Computed values

TPSS gives a neutral zinc antisite on the copper site (Zn_Cu) in monoclinic Cu₂ZnO₄ (C2/c) (supercell size: 28 atoms, reference: pure elements) (remark: doubtful: it includes the strain energy of another functional's geometry) a formation energy E_f of -0.36 eV.
r2SCAN+D3(BJ) gives a neutral platinum vacancy (V_Pt) (site 2 of 4) in trigonal Pt₂Se₃Te (P3m1) (supercell size: 36 atoms, reference: pure elements) a formation energy E_f of 2.33 eV.
r2SCAN predicts that a neutral interstitial hydrogen atom (Hᵢ) in tetragonal Sr₃BiS₄ (I4/mmm) (supercell size: 32 atoms, reference: pure elements) (remark: doubtful) has a formation energy E_f of 0.14 eV.
HSE06 gives a neutral rhodium vacancy (V_Rh) in tetragonal RhPtPd₆ (P4/mmm) (supercell size: 32 atoms, reference: pure elements) (remark: doubtful: it includes the strain energy of another functional's geometry) a formation energy E_f of 1.11 eV.
SevenNet-0 (machine-learned potential) gives a neutral interstitial krypton atom (Krᵢ) in trigonal RbMgIrCl₆ (P312) (supercell size: 27 atoms, reference: pure elements) a formation energy E_f of 1.29 eV.
HSE06 gives a neutral palladium vacancy (V_Pd) (site 2 of 7) in monoclinic Pt₅Pd₇ (Cm) (Pd-rich environment, 36 atoms per supercell) (remark: doubtful: it includes the strain energy of another functional's geometry) a formation energy E_f of 1.11 eV.
HSE06 predicts that a neutral nitrogen vacancy (V_N) (next to 2 Y and 4 Zr) in orthorhombic YZr₃N₄ (Cmmm) (supercell size: 32 atoms, reference: pure elements) (remark: doubtful: it includes the strain energy of another functional's geometry) has a formation energy E_f of 3.77 eV.
SevenNet-l3i5 (machine-learned potential) gives a neutral interstitial fluorine atom (Fᵢ) in monoclinic SnHfGe₂O₇ (C2) (supercell size: 33 atoms, reference: pure elements) a formation energy E_f of -2.05 eV.
mBEEF gives a neutral O interstitial in ScRuGa5 (P4/mmm) (28-atom cell, from the pure elements) (remark: doubtful: it includes the strain energy of another functional's geometry) a formation energy E_f of -2.22 eV.
r2SCAN-L gives a neutral hafnium vacancy (V_Hf) (12-fold site) in orthorhombic Hf₃Ni₄Si₄ (Immm) (supercell size: 33 atoms, reference: pure elements) (remark: doubtful: it includes the strain energy of another functional's geometry) a formation energy E_f of 3.78 eV.
HSE06 predicts that a neutral yttrium antisite on the indium site (Y_In) (site 3 of 3) in monoclinic Y₃Sc₂In₃N₈ (Cm) (supercell size: 32 atoms, reference: pure elements) (remark: doubtful: it includes the strain energy of another functional's geometry) has a formation energy E_f of -4.11 eV.
PET-OMAD-S (machine-learned potential) gives a neutral gold vacancy (V_Au) (next to 9 Au and 1 Cu) in triclinic SrAu₁₁Cu (P1̄) (supercell size: 26 atoms, reference: pure elements) a formation energy E_f of 0.77 eV.